## CoMo2Sb2O10 (#15)
r²SCAN+U results
shear modulus: 26.8 GPa
Young's modulus: 67.4 GPa
Poisson ratio: 0.26
density: 5.40 g/cm³
hydrostatic bulk modulus: 44.8 GPa
universal anisotropy index: 2.0

## TiRh2Zn (Fm-3m)
DFT-r2SCAN results
shear modulus: 96.3 GPa
Young's modulus: 251 GPa
Poisson ratio: 0.30
density: 9.59 g/cm³
hydrostatic bulk modulus: 214 GPa
universal anisotropy index: 0.09